First-principles data

formula, symmetry, functional, result
AlCuTeS, Cc, r²SCAN+rVV10, electron DOS mass 1.05 m_e; hole DOS mass 0.75 m_e; smallest splitting between the lowest and next conduction bands near the conduction band minimum 0.00 eV; electron effective mass in the lightest direction 0.42 m_e; effective electron mass m_n* in the direction of largest mass 0.50 m_e; abs(E_c↑ − E_c↓) 0.00 eV
ordered In0.5Ga1.5O3, Cm, r²SCAN, electron DOS mass 0.25 m_e; hole DOS mass 7.09 m_e; smallest splitting between the lowest and next conduction bands near the conduction band minimum 3.75 eV; electron effective mass in the lightest direction 0.24 m_e; effective electron mass m_n* in the direction of largest mass 0.27 m_e; abs(E_c↑ − E_c↓) 0.00 eV
Bi2GeS4, R-3m, r²SCAN, electron DOS mass 0.39 m_e; hole DOS mass 0.61 m_e; averaged hole mass from the r2SCAN meta-GGA 0.40 m_e; smallest splitting between the lowest and next conduction bands near the conduction band minimum 0.76 eV; electron effective mass in the lightest direction 0.19 m_e; effective electron mass m_n* in the direction of largest mass 2.92 m_e
Ba3Y2O6, I4/mmm, r²SCAN, electron DOS mass 2.30 m_e; hole DOS mass 2.72 m_e; smallest splitting between the lowest and next conduction bands near the conduction band minimum 1.93 eV; electron effective mass in the lightest direction 0.88 m_e; abs(E_c↑ − E_c↓) 0.00 eV; energy separation to the next conduction band at the CBM 2.02 eV
Ag2Al2SeS3, C2, r²SCAN+rVV10, electron DOS mass 0.23 m_e; hole DOS mass 4.54 m_e; smallest splitting between the lowest and next conduction bands near the conduction band minimum 0.68 eV; electron effective mass in the lightest direction 0.22 m_e; effective electron mass m_n* in the direction of largest mass 0.24 m_e; abs(E_c↑ − E_c↓) 0.00 eV
alpha-aluminum arsenate, -, "r²SCAN, without spin-orbit coupling, at 300 K", electron DOS mass 0.50 m_e; hole DOS mass 15.46 m_e
HgP (mercury phosphide), C2/m, "r²SCAN, at 300 K", electron DOS mass 0.51 m_e; hole DOS mass 1.71 m_e
Cd2P2O7, P-1, r²SCAN+rVV10, electron DOS mass 0.43 m_e; hole DOS mass 3.68 m_e; smallest splitting between the lowest and next conduction bands near the conduction band minimum 2.29 eV; electron effective mass in the lightest direction 0.42 m_e; effective electron mass m_n* in the direction of largest mass 0.45 m_e; abs(E_c↑ − E_c↓) 0.00 eV
Ho3CrO6 (holmium chromium oxide), R-3, r²SCAN+rVV10, electron DOS mass 3.50 m_e; hole DOS mass 10.59 m_e; smallest splitting between the lowest and next conduction bands near the conduction band minimum 0.09 eV; electron effective mass in the lightest direction 2.42 m_e; effective electron mass m_n* in the direction of largest mass 4.02 m_e; abs(E_c↑ − E_c↓) 0.37 eV
Na2ZnRhO4 (sodium zinc rhodium oxide), P2/c, "a calculation of effective masses (r²SCAN on HSE06's structure, without spin-orbit coupling)", electron DOS mass 15.97 m_e; hole DOS mass 9.54 m_e; mean hole effective mass m_h* 6.35 m_e; smallest splitting between the lowest and next conduction bands near the conduction band minimum 0.00 eV; electron effective mass in the lightest direction 3.45 m_e; abs(E_c↑ − E_c↓) 0.00 eV
AgCuGa2O4 (silver copper gallium oxide), P-6m2, r²SCAN, electron DOS mass 0.49 m_e; hole DOS mass 10.18 m_e; smallest splitting between the lowest and next conduction bands near the conduction band minimum 1.65 eV; electron effective mass in the lightest direction 0.37 m_e; effective electron mass m_n* in the direction of largest mass 0.58 m_e; abs(E_c↑ − E_c↓) 0.00 eV
GaCaO2Cl, C2/m, r²SCAN+rVV10, electron DOS mass 0.42 m_e; hole DOS mass 18.91 m_e; smallest splitting between the lowest and next conduction bands near the conduction band minimum 2.00 eV; electron effective mass in the lightest direction 0.38 m_e; effective electron mass m_n* in the direction of largest mass 0.51 m_e; abs(E_c↑ − E_c↓) 0.00 eV